Simulation summary

compound & system & functional & distance from the Ir atom to its nearest neighbour, Se (charge +2) [Å] & displacement of the Ir atom from the lattice site (charge +2) [Å] \\
\hline
wurtzite cadmium(II) selenide & iridium at the cadmium position (IrCd) & HSE06 & 2.38 & 0.09 \\